ordered In0.375Al0.625P0.125As0.875 (R3m) | MACE-MPA-0 (machine-learned potential) | volume 25.1 Å³/atom
ZnNi2Sc (P4/mmm) | PET-OMat-S (machine-learned potential) | bulk modulus 122 GPa